DFT results

## Sc3Ni8Bi (P3m1)
r2SCAN results
plasma energy ħω_p: 1.42 eV
RMS Fermi velocity: 1.35 ×10⁵ m/s
ρλ: 37.0 ×10⁻¹⁶ Ω m²
minimum plasma frequency: 1.28 eV
largest principal value of ωp: 1.67 eV
best-axis ρλ: 28.2 ×10⁻¹⁶ Ω m²

## Na5AgBr6 (C2/m)
r2SCAN+rVV10 results
calculated direct gap Eg^dir: 3.65 eV

## Al2Ba3Ge4 (C2/m, #12)
r2SCAN results
real part of the dielectric function at 633 nm: 9.3
imaginary part of the dielectric function at 633 nm: 17

## Fe5Zn2Al (I4/mmm)
r2SCAN results
spectral reflectance R(λ) at 450 nm: 54 %
spectral reflectance R(λ) at 550 nm: 60 %
spectral reflectance R(λ) at 633 nm: 62 %
spectral reflectance R(λ) at 650 nm: 62 %

## Ti2NiN (Cmcm)
r2SCAN results
real part of the dielectric function at 633 nm: 6.1
imaginary part of the dielectric function at 633 nm: 22

## CoNi4Pd3 (I4/mmm, #139)
r2SCAN results
net magnetization: 0.78 μB per atom

## C16H16FNO3 (P21)
r2SCAN+rVV10 results
2p orbital population per N atom (occupied states): 3.6
normalized first moment of the occupied N 2p projected density of states about the VBM: -3.70 eV
2p orbital population per F atom (occupied states): 5.3
normalized first moment of the occupied F 2p projected density of states about the VBM: -6.08 eV

## BaClI (Pnma, #62)
r2SCAN+rVV10 results
ΔE(VB1–VB2): 0.10 eV

## AgCaO6Se2 (C2/c, #15)
r2SCAN results
B/G ratio: 2.47
longitudinal elastic wave velocity (vl): 4.24 km/s
sound velocity vT (shear mode): 2.18 km/s
Debye-averaged speed of sound: 2.44 km/s
Debye temp.: 293 K
minimum lattice thermal conductivity: 0.78 W/(m K)

## AsBa2PPt6 (R-3m, #166)
r2SCAN results
interband ε2 at 0.5 eV: 75
interband ε2 at 0.75 eV: 43
interband ε2 at 1 eV: 22
interband ε2 at 1.25 eV: 17
interband ε2 at 1.5 eV: 14
interband ε2 at 2 eV: 17

## Fe15Mn (Pm-3m, #221)
r2SCAN results
3d orbital population per Mn atom (occupied states): 5.5
occupied Mn 3d band centre relative to EF: -3.84 eV
3d orbital population per Fe atom (occupied states): 6.8
occupied Fe 3d band centre relative to EF: -2.44 eV

## Al3Ba2Ga4In (P-4m2, #115)
r2SCAN results
atomic volume: 23.5 Å3/atom